DFT results

r2SCAN+rVV10 predicts that monoclinic CsRbGeS3 (C2/m) has a C11 of 36.4 GPa, a C12 of 6.2 GPa, a C13 of 14.5 GPa, a C22 of 42.0 GPa, a C23 of 7.6 GPa and a C33 of 41.4 GPa.
DFT-r2SCAN predicts that orthorhombic Cu3TeS4 (Pmn21) has an optical reflectivity R at 450 nm of 45 %, an optical reflectivity R at 550 nm of 44 %, an optical reflectivity R at 633 nm of 46 % and an optical reflectivity R at 650 nm of 46 %.
DFT-r2SCAN gives RbGdW2O8 (C2/c) a mh* (13° from c) of 3.2 m_e, a hole effective mass at 13° from the a* axis of 6.6 m_e and a hole effective mass along the b axis of 32 m_e.
DFT-r2SCAN gives Sc3CoIr2 (P-3m1) a calculated fundamental gap including spin–orbit effects of 0.00 eV.
DFT-r2SCAN gives orthorhombic yttrium manganese carbide (Y3MnC3) (Cmcm) an average Y Bader charge of 1.71 e, an average Mn Bader charge of 0.41 e and an average C Bader charge of -1.85 e.
r2SCAN + spin-orbit coupling gives rhombohedral barium lanthanum indium sulfide (Ba3LaInS6) (R-3c) a valence-band spin-splitting energy of 0.00 meV, a spin-splitting parameter α of the valence band of 0.00 eV Å, a conduction-band spin splitting of 0.00 meV and a spin-splitting parameter α of the conduction band of 0.00 eV Å.
r2SCAN+U predicts that orthorhombic Gd2CrSbO7 (Imma) has a heat of formation of -2.9 eV per atom.
DFT-r2SCAN predicts that tetragonal HfPd2Ag intermetallic (P4/mmm) has a nearest-neighbour Hf–Pd distance of 2.81 Å and a nearest-neighbour Pd–Ag distance of 2.82 Å.
r2SCAN+U shifted to the HSE06 gap predicts that monoclinic lithium barium cobalt fluoride (LiBaCoF6) (P21/c) has a refractive index n along [010] at λ = 589 nm of 1.54, an index of refraction at 12° to the a-axis for a wavelength of 589 nm of 1.55 and a refractive index (589 nm, 13° from c) of 1.63.
DFT-r2SCAN gives Ba2AuZn7 (P-4m2) a volume-specific absorption cross-section σ_abs/V of a small sphere in H₂O (400–700 nm) of 23 μm²/μm³ and a volume-specific absorption cross-section σ_abs/V of a small sphere in H₂O (700–1350 nm) of 4.4 μm²/μm³.
DFT-r2SCAN gives tetragonal Sn2GeSi (I-42d) a G-modulus of 39.3 GPa, an E-modulus of 96.6 GPa, a transverse contraction ratio of 0.23, a density ρ of 5.02 g/cc, a K of 59.1 GPa and a universal anisotropy index A^U of 0.37.
r2SCAN+U predicts that Ni3OF5 (Pmn21) has a G-modulus of 43.9 GPa, an E-modulus of 117 GPa, a transverse contraction ratio of 0.34, a density ρ of 4.80 g/cc, a K of 120 GPa and a universal anisotropy index A^U of 2.9.